{"formula": "TaNi2Al3", "sg": "No. 123", "case": "(110) facet, 4.0 Å film", "xc": "DFT-PBEsol", "surface energy [J/m²]": 1.98}
{"formula": "HfPdCuSi2", "sg": "No. 119", "case": "(100) facet, 5.6 Å film", "xc": "hybrid DFT (HSE06)", "remark": "doubtful: it includes the strain energy of another functional's geometry", "surface energy [J/m²]": 2.03}
{"formula": "Mg8PdAu2", "sg": "No. 71", "case": "(001) facet, 12.5 Å film", "xc": "DFT (r2SCAN)", "surface energy [J/m²]": 0.97}
{"formula": "SrGeF6", "sg": "No. 225", "case": "(110) facet, 8.9 Å film", "xc": "WC", "remark": "doubtful: it includes the strain energy of another functional's geometry", "surface energy [J/m²]": 0.65}